First-principles data

| formula | symmetry | case | functional | result |
|---|---|---|---|---|
| RuTi | Pm-3m | (110) surface, 12.8 Å film | DFT-LDA | mean distance to the nearest neighbour 2.567 Å; distance between the film's outermost nuclei 10.72 Å; shortest distance between two atoms 2.476 Å |
| 1T-CrTe2 | P-3m1 | sheet, 3 layers | rev-vdW-DF2 | mean distance to the nearest neighbour 2.684 Å; height between the outermost atoms 15.45 Å; mean spacing of the layers 6.129 Å |
| TaRu3 | Pm-3m | (111) surface, 4.5 Å film | DFT (PBEsol) | mean distance to the nearest neighbour 2.559 Å; distance between the film's outermost nuclei 2.064 Å; shortest distance between two atoms 2.559 Å |
| SnGe2SSe2 (11-20) surface | P3m1, trigonal | 5.9 Å film | DFT (PBEsol) | mean distance to the nearest neighbour 2.480 Å; distance between the film's outermost nuclei 4.010 Å; shortest distance between two atoms 2.344 Å |
| VMo2GeSi5 | Cm | (010) surface, 4.5 Å film | DFT (PBEsol) | mean distance to the nearest neighbour 2.492 Å; distance between the film's outermost nuclei 3.464 Å; shortest distance between two atoms 2.466 Å |
| FeCoNi (1 0 0) surface | I4mm, tetragonal | 4.9 Å film | DFT (PBEsol) | mean distance to the nearest neighbour 2.346 Å; distance between the film's outermost nuclei 3.530 Å; shortest distance between two atoms 2.262 Å |
| TaMo4 (0001) surface | R-3m, rhombohedral | 9.1 Å film | DFT (PBEsol) | mean distance to the nearest neighbour 2.569 Å; distance between the film's outermost nuclei 7.615 Å; shortest distance between two atoms 2.466 Å |
| CaPbTe2 (11-20) surface | R-3m, rhombohedral | 6.8 Å film | DFT (PBEsol) | mean distance to the nearest neighbour 3.105 Å; distance between the film's outermost nuclei 4.497 Å; shortest distance between two atoms 3.073 Å |
| corundum-type indium sulfide (10-11) surface | - | 5.5 Å film | DFT (PBE) | mean distance to the nearest neighbour 2.470 Å; distance between the film's outermost nuclei 5.074 Å; shortest distance between two atoms 2.399 Å |
| Hf3TiC2N2 (1 1 0) surface | P4mm, tetragonal | 6.8 Å film | DFT (PBE) | mean distance to the nearest neighbour 2.179 Å; distance between the film's outermost nuclei 4.733 Å; shortest distance between two atoms 2.019 Å |
| Sr2Ca2Bi2O | Imm2 | (100) surface, 12.0 Å film | DFT (PBEsol) | mean distance to the nearest neighbour 2.712 Å; distance between the film's outermost nuclei 9.963 Å; shortest distance between two atoms 2.247 Å |
| zinc blende cadmium oxide (1 1 0) surface | - | 10.7 Å film | DFT (PBEsol) | mean distance to the nearest neighbour 2.150 Å; distance between the film's outermost nuclei 9.043 Å; shortest distance between two atoms 2.082 Å |
| body-centered cubic lithium (1 1 0) surface | - | 12.1 Å film | DFT (PBE) | mean distance to the nearest neighbour 2.910 Å; distance between the film's outermost nuclei 9.482 Å; shortest distance between two atoms 2.898 Å |
| indium bismuthide (1 0 0) surface | P4/nmm, tetragonal | 9.8 Å film | DFT (PBEsol) | mean distance to the nearest neighbour 3.089 Å; distance between the film's outermost nuclei 7.166 Å; shortest distance between two atoms 3.076 Å |
| RuIr2Si6 (1 0 0) surface | I4/mmm, tetragonal | 5.9 Å film | DFT (PBEsol) | mean distance to the nearest neighbour 2.402 Å; distance between the film's outermost nuclei 3.992 Å; shortest distance between two atoms 2.391 Å |
| IrCoGeSi (1 0 0) surface | P21, monoclinic | 14.1 Å film | DFT (PBE) | mean distance to the nearest neighbour 2.384 Å; distance between the film's outermost nuclei 12.71 Å; shortest distance between two atoms 2.341 Å |